Computed values

| Crystal | Space group | Case | Method | Remark | Interstitial S–vacancy binding energy without zero-point correction (positive = attractive) [eV] | Trapping energy of interstitial sulfur at the vacancy (positive if trapping is favourable, including r2SCAN zero-point energy) [eV] |
|---|---|---|---|---|---|---|
| cubic intermetallic RhAl | Pm-3m | S trapped at a vacancy of Al, sulfur with 8 Rh and 5 Al in its coordination shell | r2SCAN+rVV10 on rescaled r2SCAN geometries | not checked against measurements; the small cell strains the interstitial, raising its energy | 3.65 | 3.69 |
| cubic cobalt silicide CoSi | P213 | S trapped at a vacancy of Si, sulfur with 7 Co and 6 Si in its coordination shell | RPBE on rescaled r2SCAN geometries | not checked against measurements; the small cell strains the interstitial, raising its energy | 6.57 | 6.60 |